HSEsol predicts that orthorhombic Ag2S3 (Fdd2, no. 43) has an E_f of -0.01 eV atom⁻¹.
r²SCAN+U predicts that monoclinic Ga2Sr3P4 (C2/c, no. 15) has an E_f of -1.05 eV atom⁻¹.